Simulation summary

Crystal, Case, Theory, Remark, Result
the reaction CH2CNH* → CH2CN* + H* on Al/Cu-terminated η2-CuAl(001) (axes b < c < a), -, rev-vdW-DF2, not checked against measurements, "energy change of the surface reaction, each species adsorbed on its own 0.40 eV"
α-cristobalite SiO2(101) at a hydroxyl coverage of 4.9 nm⁻² (one OH per silanol Si), "reaction Ge-O-H* + ZnEt2 → Ge-O-ZnEt* + C2H6 (next cycle's ligand exchange; following O-H* + GeCl4 → O-GeCl3* + HCl and then O-GeCl3* + H2O → O-GeCl2(OH)* + HCl and then O-GeCl2(OH)* + H2O → O-GeCl(OH)2* + HCl and then O-GeCl(OH)2* + H2O → O-Ge(OH)3* + HCl; the grafted Ge is bonded to one O of the surface), A_cell = 1.63 nm²", rev-vdW-DF2//r2SCAN+rVV10, not checked against measurements; other bonds change too, "final-state energy with the by-product desorbed, referenced to the isolated reactants -1.28 eV; pre-desorption reaction energy E_rxn (vs. separated reactants) -1.57 eV; energy cost of releasing the product molecule from the surface into the gas phase 0.29 eV"
the reaction NH3* + I* → NH2* + HI* on Si/Ti-terminated Ti5Si3(0001), -, optB88-vdW//rev-vdW-DF2, not checked against measurements; the program warned about an electronic state, "energy change of the surface reaction, each species adsorbed on its own 1.81 eV"
the reaction N2H4* → 2 NH2* on Ir(111) precovered with 1.9 hfac per nm², "1.61 nm² cell, hfac: hexafluoroacetylacetonate", r2SCAN+rVV10//rev-vdW-DF2, "not checked against measurements; the layer rearranges into a higher form than its reference, and a lower one may exist", "energy change of the surface reaction, each species adsorbed on its own -0.90 eV"
otherwise clean InAs(111)B-2×2, "reaction C2H5* → H* + C2H4(g) (β-hydride elimination; the group's β H atom goes to a surface As atom that is bonded to its site) at two atoms of one trimer (As-C2H5 and bare As), in-plane supercell area 1.92 nm²", RPBE//r2SCAN+rVV10, not checked against measurements; other bonds change too; the surface rearranged as it relaxed, "overall reaction energy, products separated 0.78 eV; ΔE(ads. products), pre-desorption reaction energy 0.94 eV; E_des (product) -0.16 eV"
reaction Al(C2H5)(Cp)* → Al(C2H5)* + (Cp)* on Al/Ru-terminated RuAl(110), -, RPBE//rev-vdW-DF2, "this method puts whole depositions too far uphill; an adsorbate's ring lies on the surface, and has nearly left its metal", "energy change of the surface reaction, each species adsorbed on its own -0.52 eV"
otherwise clean Ge (001)-2×1 surface with −1.5% in-plane lattice strain, "reaction SiH2Cl* → SiHCl* + H* (decomposition of an adsorbed fragment; the group's H moves to a surface Ge atom that is three or more bonds from its site, and its Si atom bonds to a surface Ge atom that is two bonds from its site) at the two atoms of one dimer (Ge-SiH2Cl and Ge-Cl), in-plane supercell area 2.48 nm²", HSE06-D3(BJ)//r2SCAN+rVV10, not checked against measurements; the reference surface relaxed to a lower form; the surface rearranged as it relaxed, reaction energy into the product at the optimal site identified -0.19 eV
the reaction SiH4* + Br* → SiH3* + HBr* on Si/Ti-terminated C54-TiSi2(131) (axes a < b < c), -, r2SCAN+rVV10//rev-vdW-DF2, not checked against measurements, "energy change of the surface reaction, each species adsorbed on its own 1.04 eV"